{"formula": "hexagonal nickel monogermanide", "sg": "P6_3/mmc", "xc": "GGA-PBEsol", "calculated density [g cm⁻³]": 8.009, "average distance from each atom to its closest neighbor [Å]": 2.406, "a-axis lattice constant [Å]": 3.595, "cell length c [Å]": 4.867, "smallest separation between any nickel atom and another atom [Å]": 2.406}
{"formula": "trigonal WReS4", "sg": "P-3m1", "xc": "PBE+D3(BJ)", "calculated density [g cm⁻³]": 8.049, "average distance from each atom to its closest neighbor [Å]": 2.398, "a-axis lattice constant [Å]": 3.152, "cell length c [Å]": 23.90, "mean distance d_avg of the 6 nearest atoms from the Re site [Å]": 2.394}
{"formula": "Al2Ga2PAs3", "sg": "Cm", "xc": "GGA-PBEsol", "calculated density [g cm⁻³]": 4.209, "average distance from each atom to its closest neighbor [Å]": 2.411, "a-axis lattice constant [Å]": 13.17, "lattice constant b [Å]": 3.971, "cell length c [Å]": 6.880, "conventional-cell β [degrees]": 100.0}
{"formula": "Cd2Mg3S3Se2", "sg": "R3m", "xc": "r²SCAN", "calculated density [g cm⁻³]": 3.654, "average distance from each atom to its closest neighbor [Å]": 2.485, "a-axis lattice constant [Å]": 4.153, "cell length c [Å]": 50.39, "mean distance d_avg of the 4 nearest atoms from the Mg site [Å]": 2.509}
{"formula": "HgCdSeTe", "sg": "R3m", "xc": "GGA-PBE", "calculated density [g cm⁻³]": 6.470, "average distance from each atom to its closest neighbor [Å]": 2.751, "a-axis lattice constant [Å]": 4.554, "cell length c [Å]": 22.28, "mean distance d_avg of the 4 nearest atoms from the Cd site [Å]": 2.775}
{"formula": "trigonal Sc2Ge2S5", "sg": "P-3m1", "xc": "rev-vdW-DF2", "calculated density [g cm⁻³]": 3.533, "average distance from each atom to its closest neighbor [Å]": 2.597, "a-axis lattice constant [Å]": 3.760, "cell length c [Å]": 15.18, "S-site bond distance averaged over the first neighbor shell [Å]": 2.654}
{"formula": "W3ReSe2Te6", "sg": "Pm", "xc": "r²SCAN+D3(BJ)", "calculated density [g cm⁻³]": 9.204, "average distance from each atom to its closest neighbor [Å]": 2.656, "a-axis lattice constant [Å]": 6.179, "lattice constant b [Å]": 3.430, "cell length c [Å]": 14.15, "conventional-cell β [degrees]": 91.90}
{"formula": "orthorhombic LaVN2Br2", "sg": "Pmm2", "xc": "PBE+D3(BJ)", "calculated density [g cm⁻³]": 4.992, "average distance from each atom to its closest neighbor [Å]": 2.294, "a-axis lattice constant [Å]": 3.574, "lattice constant b [Å]": 3.903, "cell length c [Å]": 9.007, "mean distance d_avg of the 4 nearest atoms from the V site [Å]": 1.977}